Task: estimate the DFT-HSE06 result for beta-quartz silicon dioxide (remark: doubtful: it includes the strain energy of another functional's geometry).
Answer: energy relative to the P3221 structure -0.24 meV/atom

Task: estimate the DFT-r2SCAN result for argutite (germania) (remark: doubtful: it includes the strain energy of another functional's geometry).
Answer: energy relative to the P3221 structure -91.84 meV/atom

Task: estimate the DFT-PBEsol result for tetragonal aluminium phosphate (AlPO$_4$) (I$\bar{4}$, #82).
Answer: energy relative to the P3221 structure -3.11 meV/atom

Q: What does PET-OMat-S (machine-learned potential) give for rock-salt HgTe (Fm-3m)?
A: The energy relative to the P3221 structure is 117.2 meV/atom.